DFT results

Crystal  Symmetry  Theory  Remark  Result
rhombohedral B2PSb  R3m, #160  optB86b-vdW  -  volume 15 Å3/atom
cubic Na2LiSb  F-43m, #216  TASK  -  electron band mass 0.32 m_e
cubic Rb2LiScCl6  Fm-3m, #225  HSE  -  calculated direct band gap 5.409 eV
triclinic LaLu5WO12  P1, #1  PET-OMAD-S (machine-learned potential)  without LO-TO splitting  top zone-centre optical mode 762 cm-1
hexagonal SrPdNi4  P-6m2, #187  PET-OMat-S (machine-learned potential)  -  volume 15 Å3/atom
monoclinic Cs3K3Br2ClI3  Cm, #8  DFT-LDA  doubtful  directionally averaged hole effective mass (harmonic mean) 1.476 m_e
Heusler TiPd2Sn  Fm-3m  HSE  -  density of states within about 0.2 eV of the Fermi energy 0.428 states/eV per atom; mean Fermi velocity ⟨v_F⟩ 4.981 10⁵ m/s
tetragonal LiBSnO4  I-4, #82  optPBE-vdW  -  volume 11 Å3/atom